rhombohedral CdSe [R3m], fixed CdS cell by r2SCAN meta-GGA => calculated smallest direct gap 1.346 eV [observed: unstrained CdSe (P63mc): band gap = 1.7 eV (bulk)]